{"formula": "ordered Mg₀.₅Cd₀.₅O", "sg": "#166", "case": "+2.4% biaxial strain in the (0001) plane, other dimensions held", "xc": "HSE", "calculated lowest direct band-gap energy E_dir [eV]": 3.156}